| Crystal | Symmetry | Case | Functional | r_min(P–Ge), charge state q = 0 [Å] | P displacement from the ideal lattice site, charge state 0 [Å] | r_min(P–Ge), charge state q = -1 [Å] | P displacement from the ideal lattice site, charge state -1 [Å] |
|---|---|---|---|---|---|---|---|
| triclinic Ge4SeS3 | P-1 | P on the Se site, alloy with ordered site occupancies | DFT-HSE06 | 2.37 | 0.13 | 2.43 | 0.07 |